First-principles data

a-InGaZnO₄ obtained at a quenching rate of 270 K ps⁻¹, O atom (neighbours Ga at 1.78 Å (which has 4 O), Ga at 1.79 Å (5 O)), quenched sample #6, defects: none, rearranged to lower energy, broadening: 1 eV, energy calibration: measured ZnO peak; r2SCAN with half a core hole (remark: not checked against measurements; a learned potential made the glass); O K-edge absorption cross section at the 1st of 2 peaks 1.11 Mb; O K-edge XAS peak cross-section (peak 2 of 2) 0.97 Mb
amorphous In-Ga-Zn oxide (In:Ga:Zn = 2:1:2), O atom (neighbours Ga at 1.82 Å (which has 4 O), Ga at 1.87 Å (4 O), Zn at 2.01 Å (5 O)), defect-free, quenched sample 5, 1 eV broadening, energy scale calibrated to ZnO's measured peak; r2SCAN with a full core hole (remark: not checked against measurements; a learned potential made the glass); O K-edge absorption cross section at the 1st of 3 peaks 1.38 Mb; O K-edge XAS peak cross-section (peak 2 of 3) 0.46 Mb; photoabsorption cross-section σ at the 3rd of 3 O K-edge peaks 0.42 Mb
amorphous multicomponent oxide with In, Ga and Zn cations in a mole ratio of 3:2:1, O atom (neighbours In at 2.18 Å (which has 5 O), In at 2.26 Å (6 O), In at 2.28 Å (6 O), In at 2.32 Å (5 O); 2.53 Å from the defect) at an O vacancy (charge +2; the missing O was bonded to 4 In; nearest metals In at 2.3 Å, In at 2.4 Å, In at 2.6 Å, In at 2.7 Å and Ga at 3.3 Å), broadened by 1 eV, energy scale aligned to the experimental peak of ZnO; r2SCAN with a full core hole (remark: not checked against measurements; a learned potential made the glass; the structure isn't a minimum in HSE06); O K-edge absorption cross section at the 1st of 3 peaks 0.97 Mb; O K-edge XAS peak cross-section (peak 2 of 3) 0.59 Mb; photoabsorption cross-section σ at the 3rd of 3 O K-edge peaks 0.82 Mb
amorphous Ga-Zn oxide (Ga:Zn = 1:5), O atom (neighbours Ga at 1.81 Å (which has 4 O), Zn at 1.93 Å (4 O), Zn at 1.96 Å (4 O)), defect-free, quenched sample 4, 1 eV broadening, energy scale calibrated to ZnO's measured peak; LAK with a full core hole on r2SCAN geometries (remark: not checked against measurements; a learned potential made the glass); O K-edge absorption cross section at the 1st of 3 peaks 0.98 Mb; O K-edge XAS peak cross-section (peak 2 of 3) 0.90 Mb; photoabsorption cross-section σ at the 3rd of 3 O K-edge peaks 0.43 Mb
amorphous multicomponent oxide with In, Ga and Zn cations in a mole ratio of 1:2:1, O atom (neighbours Ga at 1.78 Å (which has 4 O), Ga at 1.80 Å (4 O); 3.77 Å from the defect) at an O vacancy (charge 0; the missing O was bonded to 1 In and 2 Ga; nearest metals Ga at 1.4 Å, Ga at 1.5 Å, In at 3.3 Å, In at 3.4 Å and Ga at 3.5 Å), broadened by 1 eV, energy scale aligned to the experimental peak of ZnO; r2SCAN with half a core hole (remark: not checked against measurements; a learned potential made the glass; includes a lasting rearrangement of the glass); O K-edge absorption cross section at the 1st of 4 peaks 1.02 Mb; O K-edge XAS peak cross-section (peak 2 of 4) 1.10 Mb; photoabsorption cross-section σ at the 3rd of 4 O K-edge peaks 0.51 Mb; σ_peak (O K-edge, peak 4 of 4) 0.51 Mb
gallium zinc oxide (amorphous, 1 Ga per 2 Zn), O atom (neighbours Ga at 1.82 Å (which has 4 O), Ga at 1.89 Å (4 O), Zn at 2.00 Å (4 O)), quenched structure 5, no defects, broadening of 1 eV, energy axis shifted so the ZnO peak matches experiment; r2SCAN with half a core hole (remark: not checked against measurements; a learned potential made the glass); O K-edge absorption cross section at the 1st of 3 peaks 1.31 Mb; O K-edge XAS peak cross-section (peak 2 of 3) 0.84 Mb; photoabsorption cross-section σ at the 3rd of 3 O K-edge peaks 0.50 Mb
indium gallium oxide (amorphous, 1 In per 2 Ga), O atom (neighbours Ga at 1.85 Å (which has 4 O), Ga at 1.86 Å (4 O), Ga at 1.96 Å (5 O); 3.0 Å from the defect) at an O vacancy (charge +2; the missing O was bonded to 3 Ga; nearest metals Ga at 2.2 Å, Ga at 2.6 Å, Ga at 2.6 Å, Ga at 3.1 Å and Ga at 3.2 Å), broadened by 1 eV, energy scale aligned to the experimental peak of ZnO; LAK with a full core hole on r2SCAN geometries (remark: not checked against measurements; a learned potential made the glass; includes a lasting rearrangement of the glass); O K-edge absorption cross section at the 1st of 2 peaks 1.18 Mb; O K-edge XAS peak cross-section (peak 2 of 2) 0.54 Mb
gallium zinc oxide (amorphous, 2 Ga per 1 Zn), O atom (neighbours Ga at 1.86 Å (which has 4 O), Zn at 2.01 Å (4 O), Zn at 2.06 Å (4 O), Zn at 2.15 Å (4 O); 2.42 Å from the defect) at an O vacancy (charge +2; the missing O was bonded to 2 Ga and 1 Zn; nearest metals Zn at 1.9 Å, Ga at 2.5 Å, Ga at 2.8 Å, Ga at 2.8 Å and Ga at 3.2 Å), broadened by 1 eV, energy scale aligned to the experimental peak of ZnO; LAK with a full core hole on r2SCAN geometries (remark: not checked against measurements; a learned potential made the glass); O K-edge absorption cross section at the 1st of 3 peaks 1.14 Mb; O K-edge XAS peak cross-section (peak 2 of 3) 1.11 Mb; photoabsorption cross-section σ at the 3rd of 3 O K-edge peaks 0.53 Mb
amorphous In-Zn oxide (In:Zn = 5:1), O atom (of a hydroxyl; neighbours Zn at 2.04 Å (which has 5 O), In at 2.23 Å (5 O), In at 2.36 Å (6 O); H at 0.992 Å; 0.99 Å from the defect) at interstitial H (charge +1; as a hydroxyl; nearest metals Zn at 2.4 Å, In at 2.6 Å, Zn at 2.7 Å, In at 2.7 Å and In at 2.8 Å), 1 eV broadening, energy scale calibrated to ZnO's measured peak; LAK with a full core hole on r2SCAN geometries (remark: not checked against measurements; a learned potential made the glass); X-ray absorption cross section at the single peak of the oxygen K edge 1.36 Mb
amorphous In-Ga-Zn oxide (In:Ga:Zn = 2:2:1), O atom (neighbours Ga at 1.83 Å (which has 4 O), Zn at 1.99 Å (4 O), In at 2.18 Å (6 O)), defect-free, quenched sample 8, 1 eV broadening, energy scale calibrated to ZnO's measured peak; r2SCAN with a full core hole (remark: not checked against measurements; a learned potential made the glass); O K-edge absorption cross section at the 1st of 2 peaks 0.93 Mb; O K-edge XAS peak cross-section (peak 2 of 2) 0.83 Mb
indium zinc oxide (amorphous, 1 In per 2 Zn), O atom (neighbours Zn at 1.94 Å (which has 4 O), Zn at 2.03 Å (3 O), In at 2.11 Å (5 O), Zn at 2.22 Å (5 O); 3.25 Å from the defect) at an O vacancy (charge 0; the missing O was bonded to 3 In and 2 Zn; nearest metals Zn at 1.6 Å, In at 1.9 Å, In at 2.4 Å, Zn at 2.4 Å and In at 2.7 Å), broadened by 1 eV, energy scale aligned to the experimental peak of ZnO; r2SCAN with a full core hole (remark: not checked against measurements; a learned potential made the glass; includes a lasting rearrangement of the glass); O K-edge absorption cross section at the 1st of 2 peaks 0.96 Mb; O K-edge XAS peak cross-section (peak 2 of 2) 0.65 Mb
amorphous Ga-Zn oxide (Ga:Zn = 5:1), O atom (neighbours Ga at 1.80 Å (which has 4 O), Ga at 1.83 Å (4 O), Zn at 2.03 Å (5 O)), defect-free, quenched sample 7, 1 eV broadening, energy scale calibrated to ZnO's measured peak; r2SCAN with a full core hole (remark: not checked against measurements; a learned potential made the glass); O K-edge absorption cross section at the 1st of 2 peaks 0.91 Mb; O K-edge XAS peak cross-section (peak 2 of 2) 1.03 Mb
amorphous multicomponent oxide with In, Ga and Zn cations in a mole ratio of 1:4:1, O atom (neighbours Ga at 1.82 Å (which has 4 O), Ga at 1.88 Å (5 O), Zn at 2.06 Å (5 O)), quenched structure 8, no defects, broadening of 1 eV, energy axis shifted so the ZnO peak matches experiment; LAK with a full core hole on r2SCAN geometries (remark: not checked against measurements; a learned potential made the glass); O K-edge absorption cross section at the 1st of 2 peaks 1.16 Mb; O K-edge XAS peak cross-section (peak 2 of 2) 0.95 Mb
indium gallium oxide (amorphous, 2 In per 1 Ga), O atom (neighbours Ga at 2.03 Å (which has 6 O), In at 2.06 Å (6 O), In at 2.14 Å (6 O), In at 2.65 Å (6 O)), quenched structure 3, no defects, broadening of 1 eV, energy axis shifted so the ZnO peak matches experiment; r2SCAN with half a core hole (remark: not checked against measurements; a learned potential made the glass); O K-edge absorption cross section at the 1st of 3 peaks 0.83 Mb; O K-edge XAS peak cross-section (peak 2 of 3) 0.83 Mb; photoabsorption cross-section σ at the 3rd of 3 O K-edge peaks 1.07 Mb
indium zinc oxide (amorphous, 1 In per 5 Zn), O atom (neighbours Zn at 1.87 Å (which has 4 O), Zn at 1.89 Å (4 O), Zn at 1.89 Å (4 O)), quenched sample #1, defects: none, rearranged to lower energy, broadening: 1 eV, energy calibration: measured ZnO peak; LAK with a full core hole on r2SCAN geometries (remark: not checked against measurements; a learned potential made the glass); O K-edge absorption cross section at the 1st of 3 peaks 0.86 Mb; O K-edge XAS peak cross-section (peak 2 of 3) 0.72 Mb; photoabsorption cross-section σ at the 3rd of 3 O K-edge peaks 0.49 Mb
indium gallium oxide (amorphous, 1 In per 1 Ga), O atom (neighbours Ga at 1.88 Å (which has 4 O), In at 2.08 Å (5 O), In at 2.18 Å (5 O)), quenched structure 6, no defects, broadening of 1 eV, energy axis shifted so the ZnO peak matches experiment; r2SCAN with a full core hole (remark: not checked against measurements; a learned potential made the glass); O K-edge absorption cross section at the 1st of 2 peaks 1.45 Mb; O K-edge XAS peak cross-section (peak 2 of 2) 0.81 Mb
amorphous In-Zn oxide (In:Zn = 1:3), O atom (neighbours Zn at 1.90 Å (which has 4 O), Zn at 1.95 Å (4 O), Zn at 1.97 Å (4 O), Zn at 2.05 Å (4 O)), defect-free, quenched sample 7, 1 eV broadening, energy scale calibrated to ZnO's measured peak; r2SCAN with a full core hole (remark: not checked against measurements; a learned potential made the glass); O K-edge absorption cross section at the 1st of 2 peaks 1.00 Mb; O K-edge XAS peak cross-section (peak 2 of 2) 0.58 Mb
indium gallium oxide (amorphous, 3 In per 1 Ga), O atom (neighbours In at 2.12 Å (which has 5 O), In at 2.15 Å (5 O), In at 2.21 Å (5 O), In at 2.58 Å (7 O)), quenched structure 5, no defects, broadening of 1 eV, energy axis shifted so the ZnO peak matches experiment; LAK with a full core hole on r2SCAN geometries (remark: not checked against measurements; a learned potential made the glass); O K-edge absorption cross section at the 1st of 4 peaks 0.97 Mb; O K-edge XAS peak cross-section (peak 2 of 4) 0.80 Mb; photoabsorption cross-section σ at the 3rd of 4 O K-edge peaks 0.46 Mb; σ_peak (O K-edge, peak 4 of 4) 0.43 Mb
indium gallium oxide (amorphous, 1 In per 5 Ga), O atom (neighbours Ga at 1.83 Å (which has 4 O), Ga at 1.86 Å (4 O), In at 2.27 Å (5 O); 3.31 Å from the defect) at an O vacancy (charge 0; the missing O was bonded to 3 Ga; nearest metals Ga at 1.7 Å, Ga at 2.2 Å, Ga at 2.2 Å, Ga at 3.4 Å and Ga at 3.5 Å), broadened by 1 eV, energy scale aligned to the experimental peak of ZnO; r2SCAN with half a core hole (remark: not checked against measurements; a learned potential made the glass; includes a lasting rearrangement of the glass); O K-edge absorption cross section at the 1st of 4 peaks 1.03 Mb; O K-edge XAS peak cross-section (peak 2 of 4) 1.00 Mb; photoabsorption cross-section σ at the 3rd of 4 O K-edge peaks 0.94 Mb; σ_peak (O K-edge, peak 4 of 4) 0.50 Mb
amorphous In-Zn oxide (In:Zn = 2:1), O atom (neighbours Zn at 1.95 Å (which has 4 O), In at 2.09 Å (6 O), In at 2.11 Å (6 O)), defect-free, quenched sample 2, 1 eV broadening, energy scale calibrated to ZnO's measured peak; r2SCAN with half a core hole (remark: not checked against measurements; a learned potential made the glass); O K-edge absorption cross section at the 1st of 4 peaks 0.94 Mb; O K-edge XAS peak cross-section (peak 2 of 4) 0.80 Mb; photoabsorption cross-section σ at the 3rd of 4 O K-edge peaks 0.73 Mb; σ_peak (O K-edge, peak 4 of 4) 0.51 Mb